Simulation summary

Task: estimate the DD-RSH-CAM result for substitutional Si on the O site in rhombohedral yttrium oxyfluoride (remark: this charge state isn't settled).
Answer: magnitude of the Si displacement from its lattice site for defect charge +2 1.99 Å